Simulation summary

Formula  Space group  Case  Functional  Remark  Highest optical phonon frequency at Γ [1/cm]
NbMoSi4C6  P3m1, #156  -  MACE-MPA-0 (machine-learned potential)  without LO-TO splitting  727
intermetallic TiPd2  I4/mmm, #139  +3% [100] uniaxial strain  GGA-PBEsol  without LO-TO splitting  213